First-principles data

Calculations on tetragonal Co4Si (I4/m) (spins alternating (001) planes) with HSE06 yield a density of states N(E) averaged over approximately EF ± 0.4 eV of 0.302 states/eV per atom and a maximum local spin moment of 1.651 μ_B.
Calculations on tetragonal MnIr4CuGe2 (P4/mmm) with r2SCAN (remark: not the ground state) yield a density of states N(E) averaged over approximately EF ± 0.4 eV of 0.311 states/eV per atom and a maximum local spin moment of 3.881 μ_B.
With LDA, we obtain for monoclinic ordered Hf0.625Zr0.375N (P2/m) a density of states N(E) averaged over approximately EF ± 0.4 eV of 0.293 states/eV per atom.
With WC, we obtain for orthorhombic Ta2Ni5Pd5 (Pmmm) a density of states N(E) averaged over approximately EF ± 0.4 eV of 0.786 states/eV per atom.
Calculations on monoclinic Ni8As2P (C2/m) (+0.8% biaxial strain in the (001) plane) with HSE06 yield a density of states N(E) averaged over approximately EF ± 0.4 eV of 0.312 states/eV per atom.
Calculations on triclinic Ag3Te6BrCl2 (P1) (at 6 GPa) with r2SCAN (remark: doubtful: the average over energy may be far from the value at the Fermi level itself, and can even change the other way) yield a density of states N(E) averaged over approximately EF ± 0.4 eV of 0.206 states/eV per atom.
Calculations on hexagonal Nb2VMn3 (P6_3/mmc) (spins 120° order) with r2SCAN (remark: doubtful) yield a density of states N(E) averaged over approximately EF ± 0.4 eV of 1.129 states/eV per atom, a maximum local spin moment of 2.524 μ_B and an energy difference ΔE with respect to the FM-initialised solution of 80.85 meV per Mn atom.
Calculations on monoclinic PuGe2 (C2/c) (+2.25% uniaxial strain along [001], other dimensions held) with r2SCAN yield a density of states N(E) averaged over approximately EF ± 0.4 eV of 1.009 states/eV per atom, a maximum local spin moment of 5.095 μ_B, a strain energy of 3.174 meV atom⁻¹ and a σ (uniaxial, tension positive) of 2.005 GPa.